Computed values

- bare Cu(111) surface against a hydroxylated ZrO2(-111) surface of the monoclinic phase, with 4.5 bridging OH per nm², initial uptake of HfCl4 after the inhibitor bis(dimethylamino)dimethylsilane (100 Pa; a full layer wherever it stays), 10 Pa precursor partial pressure: transition-state theory on optB88-vdW//r2SCAN+rVV10 (no better than guessing on published processes) (remark: r2SCAN+rVV10 missed its lab check on sticking probabilities; first steps on ideal surfaces, not a film's selectivity; the limits are for a further step that takes 1 s or no time; this approach missed its lab check on selectivity; uptake on ZrO2 is rough) lower limit of log10 of the uptake-rate ratio Cu(111)/ZrO2 at 150 °C 25.0, lower limit of log10 of the uptake-rate ratio Cu(111)/ZrO2 at 250 °C 18.0, upper bound on log10 of the uptake-rate ratio, Cu(111) to ZrO2, at 150 °C 33.1, upper bound on log10 of the uptake-rate ratio, Cu(111) to ZrO2, at 250 °C 27.6